First-principles data

B2 TiCo, Bi$_\text{Co}$ defect, 1 of 16 replaced by r²SCAN+rVV10 (remark: doubtful: it includes the strain energy of another functional's geometry) -> ΔE$_{sub}$ 2.28 eV
Ca$_{2}$CuO$_{3}$ (calcium copper oxide) [Immm], Al$_\text{Cu}$ defect, 1 of 5 replaced by DFT-r2SCAN (remark: doubtful) -> ΔE$_{sub}$ -3.52 eV
Mg$_{2}$SnSiN$_{4}$ [I$\bar{4}$2m], Ge$_\text{Si}$ defect, 1 of 5 replaced by DFT-r2SCAN -> ΔE$_{sub}$ 2.42 eV
intermetallic Pt$_{9}$ZnIn$_{2}$ [P4/mmm], Ag$_\text{In}$ defect, 1 of 4 replaced by MS1 (remark: doubtful: it includes the strain energy of another functional's geometry) -> ΔE$_{sub}$ 1.95 eV
WAlO4 [C2/m], Ir substituting for W, 1 in 6 by DFT-r2SCAN -> ΔE$_{sub}$ 4.52 eV
Sr3ScCrO6 [R-3c], N substituting for O, 1 in 24 by DFT-PBEsol (remark: not the ground state) -> ΔE$_{sub}$ 4.00 eV
stannite Cu2ZnGeSe4 [I-42m], Sb substituting for Zn, 1 in 4 by PET-OMat-S+D3(BJ) (machine-learned potential) -> ΔE$_{sub}$ 2.26 eV
intermetallic Ti$_{2}$CoPd [P4/mmm], Ta$_\text{Ti}$ defect, 1 of 16 replaced by r²SCAN+rVV10 (remark: doubtful) -> ΔE$_{sub}$ 0.51 eV
B8 AlAs, Cd$_\text{Al}$ defect, 1 of 24 replaced by r²SCAN-L (remark: doubtful: it includes the strain energy of another functional's geometry) -> ΔE$_{sub}$ 1.09 eV
Ta3B2 [P4/mbm], Hf substituting for Ta (12-fold site), 1 in 24 by PET-OMat-S (machine-learned potential) -> ΔE$_{sub}$ 0.71 eV
intermetallic TaW$_{2}$Mo$_{5}$ [I4/mmm], Zr$_\text{W}$ defect, 1 of 8 replaced by r²SCAN+SOC (remark: doubtful: it includes the strain energy of another functional's geometry) -> ΔE$_{sub}$ 0.04 eV
WO$_{2}$ (tungsten oxide) [Fm$\bar{3}$m], Sc$_\text{W}$ defect, 1 of 8 replaced by DFT-r2SCAN -> ΔE$_{sub}$ -7.25 eV
MgHf$_{4}$Se$_{8}$ (magnesium hafnium selenide) [R$\bar{3}$m], W$_\text{Hf}$ defect (site 1 of 2), 1 of 8 replaced by optPBE-vdW (remark: doubtful: it includes the strain energy of another functional's geometry) -> ΔE$_{sub}$ 3.55 eV
antiperovskite Ni$_{3}$InN, Cd$_\text{In}$ defect, 1 of 8 replaced by optPBE-vdW -> ΔE$_{sub}$ -0.07 eV
TiS [P-6m2], P substituting for S, 1 in 27 by DFT-HSE06 (remark: doubtful: it includes the strain energy of another functional's geometry) -> ΔE$_{sub}$ 0.83 eV
intermetallic VCr$_{3}$ [P4/mmm], Mn$_\text{V}$ defect, 1 of 8 replaced by N12 (remark: doubtful: it includes the strain energy of another functional's geometry) -> ΔE$_{sub}$ 0.15 eV
Sn$_{4}$Ge$_{4}$SSe$_{7}$ [Pm], Te$_\text{Se}$ defect (site 5 of 5), 1 of 14 replaced by DFT-HSE06 (remark: doubtful: it includes the strain energy of another functional's geometry) -> ΔE$_{sub}$ 0.37 eV
A15 Cr$_{3}$Si, Cd$_\text{Cr}$ defect, 1 of 24 replaced by DFT-r2SCAN -> ΔE$_{sub}$ 3.96 eV
Pb7HgTe8 [Pmmm], Se substituting for Te (site 1 of 5), 1 in 16 by optB86b-vdW (remark: doubtful: it includes the strain energy of another functional's geometry) -> ΔE$_{sub}$ -0.29 eV
V$_{5}$MnSi$_{2}$ (vanadium manganese silicide) [P$\bar{4}$m2], Ni$_\text{Si}$ defect, 1 of 8 replaced by DFT-HSE06 -> ΔE$_{sub}$ 2.75 eV
Cs$_{2}$OsCl$_{5}$Br [I4mm], I$_\text{Br}$ defect, 1 of 4 replaced by PET-OMat-S (machine-learned potential) -> ΔE$_{sub}$ 0.57 eV
A15 Nb$_{3}$Ge, Re$_\text{Nb}$ defect, 1 of 24 replaced by PET-OMat-S (machine-learned potential) -> ΔE$_{sub}$ 0.12 eV
Pt3In2 [P63/mmc], Hf substituting for In (site 2 of 3), 1 in 16 by r²SCAN+SOC (remark: doubtful: it includes the strain energy of another functional's geometry) -> ΔE$_{sub}$ -1.14 eV
chalcopyrite ZnSnN2 [I-42d], Se substituting for N, 1 in 16 by SevenNet-l3i5 (machine-learned potential) -> ΔE$_{sub}$ 0.31 eV